Simulation summary

K2Ni2USe4 in P-1, #2
functional: r2SCAN
mean Bader basin volume (K): 21.4 Å³
mean Bader basin volume (Ni): 14.0 Å³
mean Bader basin volume (U): 20.5 Å³
mean Bader basin volume (Se): 32.5 Å³

SrGeO3 in P-1, #2
functional: r2SCAN
hole mass (along c): 2.6 m_e